Simulation summary

crystal	method	remark	transition-state energy relative to the adsorbed reactant [eV]
surface reaction Ru(C₂H₅)(CO)₂_ads → Ru(CO)₂_ads + C₂H₅_ads over Ru(101̄1)	RPBE//rev-vdW-DF2	the barrier may be far too high, as the path may not begin at the reactant's lowest pose	0.55
decomposition of surface-bound CN into carbon and N adatoms on Mo(321)	r2SCAN+rVV10//rev-vdW-DF2	the same calculation in rev-vdW-DF2 missed its lab check	1.22
CH₂C(CH)OH* → CH₂C(CH)O* + H* on Rh(111)	r2SCAN+rVV10//rev-vdW-DF2	the same calculation in rev-vdW-DF2 missed its lab check; the slab's lower magnetic state isn't used	0.86